DFT results

Compound & System & Method & Remark & Result \\
\hline
reaction MoO$_2$Br$_2$* + H* → MoO$_2$Br* + HBr* on the Mo(111) surface & - & r²SCAN+rVV10//rev-vdW-DF2 & this method puts whole depositions too far uphill & reaction energy with each species adsorbed separately 2.12 eV \\
Ru(0001) with 1.0 F per nm² on its terrace & etch step *RuF5 + *F → RuF6(g) (the Ru is an adatom, and takes F from the terrace), 1.01 nm² cell & r²SCAN+rVV10 & not checked against measurements & reaction energy, final state the adsorbed product in its most stable form found 1.43 eV \\